Simulation summary

- monoclinic GaBAl4N6 (space group Cm): PBE theoretical density 3.759 g/cm3, average nearest-neighbor distance 1.799 angstrom, lattice parameter a 11.17 angstrom, b lattice parameter 3.060 angstrom, lattice parameter c 7.296 angstrom, conventional unit-cell parameter β 105.0 °